Calculated properties

## wolframite-type magnesium molybdate, Ta replacing Mo, substituted fraction x = 1/4
r2SCAN meta-GGA results
lattice constant a: 4.681 Å
lattice constant b: 5.717 Å
lattice constant c: 4.934 Å
mean distance from the doped site to its 4 nearest neighbours: 1.923 Å
change in volume per atom: 1.313 %